Computed values

formula, space group, system, theory, remark, migration barrier for interstitial Cu along the easiest path [eV]
pyrochlore neodymium stannate, -, "ion: Cu, by: interstitial, directions: 1", "r²SCAN (on a learned potential's structures, which DFT didn't relax again where its forces were small, with any size correction from that potential's own relaxations)", -, 1.61
Ca2MnN3, Cmce, -, "r²SCAN (on a learned potential's structures, which DFT didn't relax again where its forces were small, with any size correction from that potential's own relaxations)", -, 0.645
Bi2Si3O9, P6_3/m, -, "r²SCAN (on a learned potential's structures, which DFT didn't relax again where its forces were small, with any size correction from that potential's own relaxations)", here with no correction for the supercell's size, 0.709
Rb2VO3, Cmcm, -, "r²SCAN+U (on a learned potential's structures, which DFT didn't relax again where its forces were small, with any size correction from that potential's own relaxations)", here with no correction for the supercell's size, 0.453
PZT 50/50, P4mm, "ion: Cu, by: interstitial, directions: 1", "r²SCAN (on a learned potential's structures, which DFT didn't relax again where its forces were small, with any size correction from that potential's own relaxations)", -, 0.91
AgPN2, I-42d, -, "r²SCAN (on a learned potential's structures, which DFT didn't relax again where its forces were small, with any size correction from that potential's own relaxations)", -, 0.412
hexagonal InGaO3, P63/mmc, -, "r²SCAN (on a learned potential's structures, which DFT didn't relax again where its forces were small, with any size correction from that potential's own relaxations)", -, 0.205
magnesium orthotellurate, R3, "ion: Cu, by: interstitial, directions: 1", "r²SCAN (on a learned potential's structures, which DFT didn't relax again where its forces were small, with any size correction from that potential's own relaxations)", -, 0.987